Computed values

We ran HSE06 on a Ru substitutional on Ta in LiNbO3-type LiTaO3 and found that its nearest-neighbor Ru-O distance (charge state 0) is 1.88 Å, its ruthenium displacement from the lattice site in the 0 charge state is 0.04 Å, its nearest-neighbor Ru-O distance (charge state -1) is 1.89 Å, its ruthenium displacement from the lattice site in the -1 charge state is 0.08 Å, its nearest-neighbor Ru-O distance (charge state -2) is 2.00 Å and its ruthenium displacement from the lattice site in the -2 charge state is 0.10 Å. When Cu [Fm-3m] (uniaxial deformation normal to the (111) planes, Poisson effect suppressed) is calculated with RPBE (remark: not checked against measurements; in r2SCAN an instability sets in before the peak), the uniaxial-strain ideal strength σ_ideal at the first Cauchy stress maximum is 18.9 GPa and the engineering strain corresponding to the ideal tensile strength is 21 %.